CHGNet 0.3.0 (machine-learned potential) predicts that In$_{3}$GaN$_{4}$ (P3m1) (+1% biaxial strain in the (0001) plane) has a volume of 15.1 Å³ per atom.
PBE0+D3(BJ)-ATM predicts that Ba$_{3}$SnTi$_{2}$O$_{9}$ (P4/mmm) (+0.5% biaxial strain in the (100) plane) has a calculated smallest direct gap of 4.079 eV.